Computed values

At the r2SCAN level, AgAu3Zn4 [R-3m] shows an interband part of Im ε(ω) at a photon energy of 3 eV of 11 and an interband part of Im ε(ω) at a photon energy of 5 eV of 3.3.